DFT results

With HSE, we obtain for a Se interstitial in ordered Hg₀.₂₅Zn₀.₇₅Se in Pmn2₁, no. 31 a (0/1+) level relative to the valence band maximum of 0.35 eV and a (0/1+) level's depth below the conduction band minimum of 1.34 eV.

With r²SCAN+rVV10, we obtain for KInGe2Cl8 in P-1 a layer thickness z_max − z_min from atomic coordinates of 5.46 Å, a d_interlayer (bulk) of 7.07 Å and a closest interlayer contact distance of 3.25 Å.

Calculations on a neutral Ga vacancy in Ti₆GaC₄ in Cmcm, no. 63 (Ga-rich) with r²SCAN yield a formation energy of the unrelaxed defect of 2.79 eV.

With r²SCAN, we obtain for a (010)-oriented surface of CuV₃O₈ in P1̄, no. 2 (VO-terminated, with O beneath) an outward displacement of the outermost O atoms relative to the slab centre of -0.22 Å and an outward displacement of the outermost V atoms relative to the slab centre of -1.52 Å.

Calculations on a (101)-oriented surface of SrV(PO₄)₂ in C2/m, no. 12 (terminated by 2 O, with 2 O and P beneath) with r²SCAN+U yield an atom-projected moment m of the V atoms closest to the surface of 0.80 Bohr magnetons.

With r²SCAN, we obtain for a (112̄0)-oriented surface of Sc₆CoSb₂ in P6̄2m, no. 189 (terminated by 2 Sc, with CoSb₂ beneath) a work function of 3.30 eV.

Calculations on a (101̄1)-oriented surface of Sc₄Pd₂CuGa in R3̄m, no. 166 (Sc-terminated, with Cu beneath and, on the other side, Pd-terminated, with Sc and Ga beneath) with r²SCAN yield an avg. surface energy γs of 1.60 J/m2 and a mean direction-averaged surface stress (tensile positive) of 1.0 N/m.

With r²SCAN, we obtain for a (101)-oriented surface of AgCuIn₂S₄ in I4̄, no. 82 (S-terminated, with In beneath and, on the other side, Cu-terminated, with S beneath) an avg. surface energy γs of 0.46 J/m2 and a mean direction-averaged surface stress (tensile positive) of 0.0 N/m.

With r²SCAN+U, we obtain for a (0001)-oriented surface of Mn₂TiO₆ in P3̄1m, no. 162 (terminated by a half-occupied layer of Ti, with 3 O beneath) an offset of occupied surface levels above the VB edge of 0.40 eV and a scalar surface stress ½ Tr f (positive if tensile) of -6.3 N/m.

With r²SCAN with HSE06 band edges, we obtain for an Er vacancy in ErMoO₄F in P2₁/c, no. 14 a N_unpaired (excluding 4f, q = +2) of 1, a N_unpaired (excluding 4f, q = +1) of 0.00, a N_unpaired (excluding 4f, q = -1) of 0.00, a N_unpaired (excluding 4f, q = -2) of 1 and a N_unpaired (excluding 4f, q = -3) of 0.00.

Calculations on PdVSe₄ in Cm, no. 8 with r²SCAN+rVV10 yield an exfoliation energy normalised by in-plane area of 22.8 meV Å⁻², an exfoliation energy E_exf of 81 meV atom⁻¹, an E_exf (lower-energy stacking) of 23.2 meV Å⁻² and an electrostatic potential step across the monolayer of 0.08 eV.

With r²SCAN, we obtain for a (010)-oriented surface of Y₄C₇ in P2₁/c, no. 14 (Y-terminated, with Y and C beneath) a scalar surface stress ½ Tr f (positive if tensile) of -0.6 N/m.